{"compound": "Ba4SeTe3", "space_group": "Pmmm", "system": "-0.8% biaxial strain in the (001) plane", "method": "PBEsol", "min. optical phonon freq. at Γ (imag. as negative) [cm^-1]": 40.42, "relative permittivity εr (electronic contribution, averaged over directions)": 6.146, "n_avg (long-wavelength limit, mean over directions)": 2.479}
{"compound": "RbLi₂InBr₆", "space_group": "R3̄", "method": "HLE16", "relative permittivity εr (electronic contribution, averaged over directions)": 2.459, "n_avg (long-wavelength limit, mean over directions)": 1.568, "birefringence (ne − no)": -0.115}
{"compound": "InVO₂", "space_group": "R3̄m", "system": "shear strain of +1.5% between the [0001] and [11̄00] directions", "method": "HSE03", "calculated energy band gap [eV]": 0.00}
{"compound": "ordered PtS₀.₅Se₀.₅", "space_group": "P4̄m2", "system": "uniaxial strain ε = -1% along [110]", "method": "PBEsol", "strain energy per atom [meV/atom]": 0.240, "σ_uniaxial (tensile > 0) [GPa]": -0.321}
{"compound": "BaZrAs2O8", "space_group": "C2/m", "method": "HSE06", "calculated energy band gap [eV]": 5.81}
{"compound": "KAuP₂", "space_group": "Cm", "method": "PBEsol", "G_VRH [GPa]": 13.29, "VRH-averaged elastic modulus E [GPa]": 35.06, "νH": 0.320, "longitudinal wave speed cL in a polycrystal [km s⁻¹]": 3.224, "shear sound speed (polycrystalline) [km s⁻¹]": 1.660}
{"compound": "alpha-V2O5", "space_group": "Pmmn", "method": "PBEsol", "min. optical phonon freq. at Γ (imag. as negative) [cm^-1]": 63.02, "relative permittivity εr (electronic contribution, averaged over directions)": 5.458, "n_avg (long-wavelength limit, mean over directions)": 2.336, "measured": "electronic permittivity = 4, refractive index = 2.42"}
{"compound": "NiW3B4", "space_group": "Cm", "system": "+3.6% shear strain between [100] and [010]", "method": "r2SCAN", "average nearest-neighbor distance [Å]": 2.017, "shortest center-to-vertex distance in the W coordination polyhedron [Å]": 2.242, "distance from W to its farthest first-shell neighbor [Å]": 2.418}
{"compound": "Ni₅Ge", "space_group": "Cmmm", "method": "PBEsol", "magnetization M [μ_B/atom]": 0.13}
{"compound": "Al₂B", "space_group": "P3̄m1", "method": "HSE06", "volume [Å³/atom]": 12.7}
{"compound": "FrCdCl₃", "space_group": "Pm3̄m", "method": "PBEsol+D3(BJ)+SOC", "calculated Eg^dir [eV]": 2.081}
{"compound": "BaSiF₆", "space_group": "R3̄m", "system": "uniaxial strain ε = +2% along [0001]", "method": "HSE06+BSE", "lowest direct exciton binding energy [eV]": 1.628, "real part of the complex refractive index at 589 nm with excitonic effects": 1.513}